Formula & Case & Method & Remark & A_iso(⁷⁵As) [MHz] & ⁷⁵As anisotropic hyperfine constant b (A∥ = a + 2b) [MHz] \\
\hline
GaAs & B_Ga-V_Ga associate, charge -1, spin 1, about Cs symmetry, nucleus: As with 3 Ga at 2.44 to 2.46 Å, 3.78 Å from the atom with the most spin, mean of 2 alike & DD-PBE0 on HSE06 geometries & the isotropic part lacks core polarization & 182 & 49.6 \\